- K2NiF4-type barium orthoplumbate(100) surface: DFT-r2SCAN surface energy per unit area 0.79 J m-2
- BeCu2S4Si(103) surface (space group I-42m): DFT-r2SCAN surface energy per unit area 0.66 J m-2
- SrSc2O4 (strontium scandate) (space group Fd-3m), (100) slab: DFT-PBEsol (remark: may be polar) surface energy per unit area 1.45 J m-2
- LaVO4 (space group I41/a), (112) surface: DFT-r2SCAN surface energy per unit area 0.84 J m-2